DFT results

According to r²SCAN, S on C's site at the Lomer edge dislocation in C (Fd-3m) (Burgers vector 1/2⟨110⟩, line along ⟨110⟩, glide plane (001), core structure: 5/7 ring, one defect per 10.1 Å of line) (remark: the crystal between the cell's cores is strongly sheared) has a distance from S to its nearest atom (in the bulk, charge +1) of 1.68 Å, a Löwdin charge of S (in the bulk, charge +1) of 1.29 e and a Hirshfeld moment of S (in the bulk, charge +1) of 0.34 μB.
According to LAK on r²SCAN geometries, an O atom (bonded to 1 Ga and 3 Zn; 3.20 Å from the defect) at an O vacancy (charge +2; the missing O was bonded to 3 Ga; nearest metals Ga at 1.8 Å, Ga at 1.8 Å, Ga at 2.3 Å, Zn at 3.3 Å and Zn at 3.4 Å) in amorphous ternary oxide containing gallium and zinc in a mole ratio of 1 to 1 (remark: such values missed their lab check; a learned potential made the glass; includes a lasting rearrangement of the glass) has a quadrupole coupling C_Q of ¹⁷O of -2.24 MHz.
At the ωB97M-V/SMD//B3LYP-D4 level, the second saddle point along the reaction coordinate for Si–O cleavage by OH⁻ in water (SiO2 modeled as a Si(OH)F2-OSiH3 cluster) (no further explicit waters, etchant at 1 mol/L, associative path; at this point: Si-O breaks) shows a Si-O Wiberg bond order (bond to the leaving group) of 0.12, an intrinsic atomic orbital charge on the central Si of 2.04 e and an intrinsic atomic orbital charge on the leaving O of -1.13 e.
According to PBEsol on r²SCAN+rVV10 geometries, a (110) MgO/ZnO superlattice in the rock-salt structure (2 and 1 cation planes in turn, stress-free, space group Immm, pseudocubic axes a ≤ b) (remark: not checked against measurements) has a mean Born effective charge of O along a of -2.10 e, a mean Born effective charge of O along b of -2.10 e and a mean Born effective charge of O along c of -2.11 e.
At the r²SCAN+rVV10 level, a C atom (in C5H7O2, which has no bond to the surface; bonded to O and 2 C; one of 2 alike) of reacted acetylacetone (enol) (split into C5H7O2 (with no bond to the surface) and H (on N)) on (10-10) surface of GaN with one NH2 group bound to each outermost gallium atom and one hydrogen atom to each outermost nitrogen atom (surface concentration Γ = 1.01 nm⁻²) (remark: other products may be lower) shows a bond length C-O of 1.27 Å, a shortest bond length C-C of 1.40 Å, a longest bond length C-C of 1.51 Å and a height above the adsorbate-free surface's top heavy atom of 1.9 Å.
At the r²SCAN+rVV10 level, OH adsorbed on amorphous Ta2O5 with 4.7 OH per nm² (molecular adsorption, coverage 0.79 nm⁻²) (remark: one small patch, and a learned potential made the glass; the surface is metastable, as it has a lower form; at best metastable, as a reacted form is lower in r2SCAN+rVV10) shows a shortest bond from adsorbate O to surface Ta of 1.91 Å and a largest change in O-H bond length on adsorption of -0.013 Å.
At the RPBE on rescaled r²SCAN geometries level, a substrate-free layer, 2.43 nm thick, parallel to the (010) plane of HfSi2 (Cmcm) (16 atomic planes, Si termination top and bottom, bulk-truncated d12(Si–Hf) = 2.10 Å, 300 K, I ∥ [001]) (remark: not checked against measurements) shows a ballistic conductance per width of 14.1 G₀/nm, a ballistic conductance per cross-sectional area of 0.445 ×10¹⁵ S/m², a ratio to the bulk's ballistic conductance per area of 1.04 and a ratio to the bulk's conductivity (at the same constant relaxation time) of 0.977.
According to HSE06-D3//r²SCAN+rVV10, GeCl4 adsorbed on bare monoclinic ZrO2(-111) (coverage 0.75 per nm², intact) (remark: not checked against measurements; at best metastable, as a reacted form is lower in r2SCAN+rVV10) has an adsorption energy (negative if bound) of -2.01 eV.